Simulation summary

Q: What does HSE06 give for the (11-20) InBP<sub>2</sub> surface (space group P3m1) (film 9.0 angstroms in thickness)?
A: The EA is 3.9 eV.

Task: estimate the PBEsol result for Ti<sub>3</sub>Pt<sub>2</sub>NiSi<sub>3</sub> (space group P3m1).
Answer: B<sub>0</sub> 175 GPa